Relaxed structures from a DFT study of one Sr atom on free-standing monolayer 1T-ZrS2 with one S vacancy in the upper face

They can include metastable forms and reference structures, such as a clean host or a free molecule. Learned potentials proposed many of the starting structures, and made any amorphous part.

A slab (S31SrZr16), relaxed in r2SCAN+rVV10:
48
Lattice="14.7135 0 0 -7.3568 12.7423 0 0 0 17" pbc="T T F"
S 0.035 2.168 6.445
S 5.449 11.641 6.399
S -5.464 11.69 6.447
S 3.839 2.219 6.639
S 10.823 2.244 6.572
S 7.353 8.256 6.575
S -1.904 5.294 6.705
S 1.905 5.305 6.719
S -3.727 8.449 6.704
S 3.701 8.43 6.677
S -0.004 8.494 6.705
S -1.812 11.741 6.719
S 1.792 11.734 6.676
S 7.332 2.179 6.815
S 5.551 5.264 6.82
S 9.158 5.289 6.857
Zr 12.757 1.15 7.545
Zr 7.372 10.477 7.551
Zr 1.983 1.147 7.734
Zr 3.627 10.591 7.989
Zr 0.001 4.285 8.061
Zr -1.836 7.437 8.123
Zr 1.834 7.43 8.142
Zr -3.647 10.604 8.062
Zr -0.007 10.621 8.141
Zr 9.149 1.092 8.202
Zr 11.011 4.261 8.243
Zr 5.519 7.382 8.206
Zr 9.195 7.408 8.244
Zr 5.558 1.067 8.26
Zr 3.7 4.283 8.261
Zr 7.344 4.241 8.38
S 11.266 0.021 9.423
S 12.976 2.929 9.407
S 5.648 9.753 9.426
S 9.025 9.774 9.408
S 3.472 0.014 9.472
S 1.746 3.004 9.471
S 1.903 9.596 9.547
S -0.005 6.323 9.577
S -1.884 9.58 9.576
S 9.259 3.146 9.739
S 5.473 3.162 9.746
S -3.655 6.386 9.662
S 3.648 6.405 9.667
S 7.352 6.449 9.74
S 0.012 12.702 9.666
Sr 6.496 12.258 10.601

A slab (S31SrZr16), relaxed in r2SCAN+rVV10:
48
Lattice="14.7135 0 0 -7.3568 12.7423 0 0 0 17" pbc="T T F"
S -0.003 2.233 6.393
S -5.5 11.658 6.44
S 5.495 11.658 6.441
S 3.88 2.272 6.568
S 10.829 2.272 6.568
S 7.355 8.34 6.631
S -1.907 5.352 6.67
S 1.903 5.353 6.67
S -3.719 8.469 6.709
S -0.001 8.527 6.697
S 3.715 8.47 6.71
S -1.822 11.774 6.699
S 1.82 11.774 6.701
S 7.355 2.194 6.85
S 5.572 5.333 6.81
S 9.136 5.332 6.811
Zr 1.966 1.147 7.546
Zr 12.743 1.146 7.545
Zr 7.355 10.481 7.729
Zr -0.001 4.333 7.987
Zr -3.65 10.626 8.049
Zr -1.843 7.464 8.133
Zr 1.839 7.464 8.134
Zr -0.002 10.641 8.117
Zr 3.646 10.626 8.052
Zr 5.536 1.106 8.24
Zr 9.172 1.108 8.239
Zr 3.723 4.302 8.195
Zr 10.986 4.302 8.196
Zr 5.496 7.422 8.252
Zr 9.212 7.423 8.252
Zr 7.354 4.29 8.375
S 3.404 0.066 9.402
S 11.305 0.068 9.403
S 1.738 3.006 9.422
S 12.971 3.007 9.421
S -0.002 6.327 9.544
S -5.632 9.756 9.462
S 5.629 9.756 9.463
S -1.883 9.615 9.567
S 1.879 9.614 9.569
S 7.354 0.002 9.654
S 5.446 3.179 9.732
S 9.262 3.179 9.733
S -3.638 6.409 9.659
S 3.634 6.408 9.66
S 7.354 6.45 9.74
Sr -0.005 1.033 10.607

A slab (S31SrZr16), relaxed in r2SCAN+rVV10:
48
Lattice="14.7135 0 0 -7.3568 12.7423 0 0 0 17" pbc="T T F"
S -5.482 11.666 6.394
S -0.064 2.194 6.474
S 5.431 11.71 6.464
S 3.859 2.268 6.592
S 7.325 8.265 6.588
S 10.851 2.235 6.674
S -1.929 5.311 6.738
S 1.873 5.311 6.736
S -3.729 8.43 6.691
S -0.012 8.5 6.725
S 3.693 8.461 6.737
S -1.816 11.767 6.684
S 1.792 11.764 6.729
S 9.136 5.272 6.847
S 7.357 2.194 6.864
S 5.531 5.302 6.861
Zr 1.93 1.165 7.56
Zr 7.316 10.487 7.551
Zr 12.716 1.158 7.761
Zr -3.632 10.592 7.969
Zr -0.02 4.289 8.104
Zr -0.006 10.613 8.145
Zr 3.63 10.614 8.085
Zr 5.538 1.1 8.219
Zr -1.845 7.436 8.155
Zr 1.83 7.438 8.165
Zr 9.174 7.394 8.212
Zr 9.141 1.074 8.298
Zr 3.681 4.273 8.27
Zr 10.991 4.291 8.3
Zr 5.499 7.415 8.263
Zr 7.332 4.268 8.406
S 3.425 0.013 9.415
S 1.72 2.924 9.448
S 5.684 9.796 9.437
S 9.055 9.766 9.416
S 11.219 0.022 9.491
S 12.944 3.008 9.503
S -0.017 6.335 9.6
S -1.926 9.609 9.563
S 1.863 9.592 9.599
S -3.672 6.422 9.681
S 3.638 6.398 9.692
S -0.04 12.711 9.676
S 5.44 3.136 9.763
S 9.218 3.167 9.787
S 7.355 6.463 9.753
Sr -6.534 12.254 10.606

A slab (S31SrZr16), relaxed in r2SCAN+rVV10:
48
Lattice="14.7135 0 0 -7.3568 12.7423 0 0 0 17" pbc="T T F"
Sr 7.355 10.631 6.085
S 3.822 2.189 7.74
S 10.887 2.189 7.739
S -1.867 5.321 7.832
S 1.864 5.321 7.832
S -0.001 2.013 7.884
S 7.355 2.139 7.91
S 5.546 5.333 7.898
S 9.164 5.333 7.897
S 7.355 8.441 7.858
S -3.717 8.514 7.908
S -0.001 8.501 7.853
S 3.714 8.513 7.908
S -1.858 11.678 7.913
S 1.854 11.678 7.913
S -5.622 11.642 8.024
S 5.618 11.643 8.023
Zr 2.108 1.258 9.097
Zr 12.602 1.257 9.095
Zr -0.002 4.278 9.245
Zr -1.831 7.425 9.296
Zr 1.827 7.425 9.296
Zr -0.002 10.61 9.315
Zr 5.592 1.066 9.384
Zr 9.118 1.066 9.384
Zr 3.724 4.346 9.354
Zr 7.355 4.275 9.401
Zr 10.986 4.345 9.354
Zr 5.457 7.371 9.441
Zr 9.252 7.37 9.44
Zr -3.616 10.585 9.421
Zr 3.612 10.586 9.42
Zr 7.355 10.265 9.516
S 3.584 0.063 10.733
S 11.126 0.063 10.732
S 1.827 3.132 10.688
S 12.883 3.132 10.687
S -0.002 6.328 10.734
S 5.499 3.193 10.808
S 9.212 3.193 10.808
S -1.814 9.526 10.808
S 1.811 9.527 10.807
S -0.002 12.723 10.847
S -3.621 6.374 10.86
S 3.617 6.374 10.861
S 7.355 6.363 10.853
S -5.47 9.553 10.915
S 5.466 9.553 10.915

A slab (S31SrZr16), relaxed in r2SCAN+rVV10:
48
Lattice="14.7135 0 0 -7.3568 12.7423 0 0 0 17" pbc="T T F"
Sr 5.419 9.559 6.119
S 3.831 2.215 7.742
S 10.894 2.187 7.706
S 7.344 8.342 7.743
S -1.851 5.328 7.836
S -0.006 2.035 7.882
S 7.354 2.139 7.888
S 1.861 5.335 7.88
S 5.525 5.328 7.898
S 9.162 5.304 7.854
S -3.693 8.505 7.864
S 0.017 8.493 7.88
S 3.652 8.474 7.898
S -1.836 11.691 7.896
S 1.865 11.663 7.899
S 5.577 11.669 7.909
S -5.624 11.687 7.97
Zr 2.114 1.233 9.056
Zr 12.608 1.263 9.063
Zr 9.122 1.074 9.35
Zr -0.013 4.259 9.267
Zr 10.981 4.357 9.323
Zr -1.86 7.439 9.307
Zr 7.408 10.274 9.25
Zr -3.672 10.603 9.344
Zr -0.019 10.601 9.313
Zr 5.6 1.059 9.383
Zr 3.717 4.34 9.383
Zr 7.365 4.263 9.383
Zr 1.769 7.396 9.388
Zr 9.245 7.378 9.362
Zr 3.636 10.634 9.44
Zr 5.504 7.348 9.458
S 3.604 0.064 10.704
S 11.131 0.073 10.723
S 1.823 3.099 10.689
S 12.855 3.126 10.676
S 5.513 3.189 10.803
S 9.215 3.187 10.786
S -0.034 6.318 10.784
S -3.65 6.369 10.838
S 7.378 6.355 10.841
S -5.512 9.557 10.801
S -1.848 9.555 10.783
S 1.83 9.556 10.812
S 5.563 9.593 10.795
S 0.015 12.735 10.834
S 3.639 6.377 10.881

A slab (S31SrZr16), relaxed in r2SCAN+rVV10:
48
Lattice="14.7135 0 0 -7.3568 12.7423 0 0 0 17" pbc="T T F"
Sr -0.001 0.002 6.121
S 3.801 2.197 7.781
S 10.908 2.197 7.78
S 7.355 8.351 7.781
S -0.002 2.082 7.927
S 7.354 2.151 7.928
S -1.847 5.303 7.901
S 1.843 5.303 7.901
S 5.538 5.297 7.929
S 9.171 5.297 7.929
S -3.69 8.494 7.901
S -0.002 8.496 7.878
S 3.685 8.495 7.901
S -5.557 11.704 7.928
S -1.845 11.69 7.901
S 1.84 11.69 7.901
S 5.554 11.704 7.926
Zr 2.147 1.242 9.188
Zr 12.561 1.242 9.186
Zr 7.355 10.261 9.187
Zr -1.842 7.434 9.319
Zr 1.838 7.434 9.318
Zr -0.002 10.621 9.319
Zr 5.608 1.059 9.406
Zr 9.102 1.059 9.405
Zr 7.355 4.248 9.445
Zr -0.002 4.342 9.391
Zr 3.718 4.33 9.406
Zr 10.991 4.329 9.405
Zr 5.466 7.357 9.406
Zr 9.244 7.356 9.406
Zr -3.599 10.573 9.391
Zr 3.595 10.573 9.39
S 3.61 0.019 10.763
S 11.099 0.019 10.762
S 1.82 3.121 10.763
S 12.89 3.12 10.762
S -0.002 6.389 10.814
S -1.827 9.549 10.814
S 1.823 9.55 10.814
S 5.564 9.607 10.762
S 9.145 9.606 10.763
S 5.505 3.181 10.852
S 9.204 3.181 10.852
S -3.65 6.39 10.878
S 3.645 6.39 10.878
S 7.354 6.385 10.852
S -0.002 12.708 10.879

A slab (S31SrZr16), relaxed in r2SCAN+rVV10:
48
Lattice="14.7135 0 0 -7.3568 12.7423 0 0 0 17" pbc="T T F"
S -3.729 8.527 6.119
S 3.655 2.192 6.2
S 7.348 2.212 6.162
S 9.199 5.317 6.216
S 5.49 5.364 6.218
S 7.328 8.55 6.188
S -0.03 8.557 6.197
S 3.668 8.568 6.166
S -5.551 11.802 6.205
S -1.84 11.755 6.159
S 1.822 11.761 6.213
S 11.052 2.141 6.323
S -1.797 5.316 6.311
S 1.722 5.341 6.296
S 5.477 11.864 6.276
Zr -3.636 10.627 7.541
Zr 5.565 1.141 7.638
Zr 9.167 7.417 7.612
Zr -1.925 7.576 7.617
Zr 1.858 7.567 7.617
Zr -0.034 10.697 7.617
Zr 7.297 10.653 7.56
Zr 9.05 1.134 7.677
Zr 3.671 4.309 7.657
Zr 7.316 4.296 7.693
Zr 10.994 4.305 7.732
Zr 5.498 7.472 7.687
Zr 3.606 10.624 7.65
Zr 2.137 0.998 7.75
Zr 12.542 0.995 7.937
Zr -0.036 4.635 7.945
S 1.755 3.16 9.031
S 7.319 0.031 9.146
S 0.014 0.108 9.091
S -1.79 3.199 9.118
S 5.477 3.241 9.136
S 3.646 6.443 9.104
S 7.342 6.449 9.12
S -3.715 6.467 9.12
S -1.876 9.637 9.102
S 1.8 9.626 9.112
S 5.521 9.634 9.101
S 9.177 9.587 9.102
S 9.15 3.248 9.164
S -0.028 6.612 9.259
S -3.578 12.718 9.256
S 3.528 12.715 9.294
Sr -5.593 11.66 10.881

A slab (S31Zr16), relaxed in r2SCAN+rVV10:
47
Lattice="14.7135 0 0 -7.3568 12.7423 0 0 0 17" pbc="T T F"
S 7.33 2.201 6.925
S 3.667 8.549 6.925
S -3.718 8.55 6.928
S 5.469 5.358 7.024
S 9.193 5.358 7.025
S -0.026 8.542 6.963
S 7.331 8.583 7.025
S 1.826 11.749 6.963
S -1.878 11.75 6.965
S 3.561 2.136 7.112
S 11.1 2.138 7.111
S -1.779 5.317 7.111
S 1.726 5.316 7.11
S -5.547 11.845 7.114
S 5.496 11.844 7.111
Zr 5.567 1.129 8.412
Zr 9.094 1.13 8.409
Zr -1.908 7.558 8.41
Zr 1.857 7.557 8.409
Zr -3.672 10.612 8.412
Zr 3.62 10.611 8.41
Zr -0.026 10.681 8.354
Zr 3.653 4.308 8.477
Zr 7.33 4.313 8.469
Zr 11.007 4.31 8.48
Zr 5.496 7.491 8.471
Zr 9.164 7.492 8.471
Zr 7.331 10.679 8.48
Zr 2.09 0.964 8.786
Zr 12.572 0.965 8.783
Zr -0.027 4.628 8.782
S 7.332 0.032 9.861
S -0.026 0.122 9.908
S -1.811 3.216 9.907
S 1.76 3.217 9.908
S 5.505 3.239 9.894
S 9.157 3.237 9.894
S -3.702 6.45 9.894
S 3.65 6.448 9.893
S 7.331 6.432 9.918
S -5.528 9.611 9.895
S -1.839 9.633 9.862
S 1.788 9.633 9.86
S 5.476 9.612 9.894
S -0.026 6.626 10.07
S -3.536 12.707 10.075
S 3.485 12.708 10.07
